{"formula": "gas-phase elimination of atomic iodine from TiI₂⁺ yielding TiI⁺", "xc": "ωB97M-V//ωB97X-D3(BJ)", "remark": "not checked against measurements; includes a large, rough spin-orbit shift", "dissociation energy D_0 [eV]": 2.29}
{"formula": "PH(SiH₃)⁻(g) → P(SiH₃)⁻(g) + H(g)", "xc": "ωB97M-V//ωB97X-D3(BJ)", "remark": "not checked against measurements", "dissociation energy D_0 [eV]": 3.47}
{"formula": "reaction GaF(NH₂)⁺(g) → GaF⁺(g) + NH₂(g)", "xc": "ωB97M-V//ωB97X-D3(BJ)", "remark": "not checked against measurements", "dissociation energy D_0 [eV]": 3.90}
{"formula": "the gas-phase dissociation Zn(NCO)2⁻ → Zn(NCO) + NCO⁻", "xc": "ωB97M-V//ωB97X-D3(BJ)", "remark": "not checked against measurements", "dissociation energy D_0 [eV]": 2.18}
{"formula": "reaction Ga(NCO)₃⁺(g) → Ga(NCO)₂⁺(g) + NCO(g)", "xc": "ωB97M-V//ωB97X-D3(BJ)", "remark": "not checked against measurements", "dissociation energy D_0 [eV]": 1.37}
{"formula": "gas-phase dissociation WO2Et2⁻ → W(O)Et2 + O⁻", "xc": "ωB97M-V//ωB97X-D3(BJ)", "remark": "not checked against measurements; a ground state's spin is unsure", "dissociation energy D_0 [eV]": 7.41}
{"formula": "the gas-phase dissociation Ru(CO)3⁺ → Ru(CO)2 + CO⁺", "xc": "ωB97M-V//ωB97X-D3(BJ)", "remark": "not checked against measurements; unsure, as CCSD(T) disagrees", "dissociation energy D_0 [eV]": 8.59}
{"formula": "the gas-phase dissociation RuH3⁺ (rearranged) → RuH2 + H⁺", "xc": "ωB97M-V//ωB97X-D3(BJ)", "remark": "not checked against measurements", "dissociation energy D_0 [eV]": 8.29}
{"formula": "gas-phase dissociation SiMe3(StBu)⁺ → SiMe3⁺ + StBu", "xc": "ωB97M-V//ωB97X-D3(BJ)", "remark": "not checked against measurements", "dissociation energy D_0 [eV]": 1.85}
{"formula": "gas-phase dissociation Te(vinyl)⁻ → Te⁻ + C2H3", "xc": "ωB97M-V//ωB97X-D3(BJ)", "remark": "not checked against measurements", "dissociation energy D_0 [eV]": 2.64}
{"formula": "unimolecular decomposition OsBr₂⁻ → Br⁻ + OsBr in vacuum", "xc": "ωB97M-V//ωB97X-D3(BJ)", "remark": "not checked against measurements; includes a large, rough spin-orbit shift", "dissociation energy D_0 [eV]": 3.12}
{"formula": "MnO₂F⁻(g) → MnO₂⁻(g) + F(g)", "xc": "ωB97M-V//ωB97X-D3(BJ)", "remark": "not checked against measurements; unsure, as CCSD(T) disagrees; the double hybrid and the other functionals disagree; a ground state's spin is unsure", "dissociation energy D_0 [eV]": 5.20}
{"formula": "gas-phase dissociation RhCp(CO)(OH2)⁺ → RhCp(CO) + H2O⁺", "xc": "ωB97M-V//ωB97X-D3(BJ)", "remark": "not checked against measurements; a ground state's spin is unsure", "dissociation energy D_0 [eV]": 7.00}
{"formula": "gas-phase dissociation Ru(Me-amd)(CO)⁺ → Ru(Me-amd)⁺ + CO", "case": "Me-amd: N,N'-dimethylacetamidinato", "xc": "ωB97M-V//ωB97X-D3(BJ)", "remark": "not checked against measurements; far from the other functionals", "dissociation energy D_0 [eV]": 1.65}
{"formula": "unimolecular decomposition MoF₂Cl₄⁻ → F⁻ + MoFCl₄ in vacuum", "xc": "ωB97M-V//ωB97X-D3(BJ)", "remark": "not checked against measurements; far from the other functionals", "dissociation energy D_0 [eV]": 4.53}
{"formula": "gas-phase dissociation Mo(CO)2(PMe3)⁻ → Mo(CO)2⁻ + PMe3", "xc": "ωB97M-V//ωB97X-D3(BJ)", "remark": "not checked against measurements", "dissociation energy D_0 [eV]": 1.88}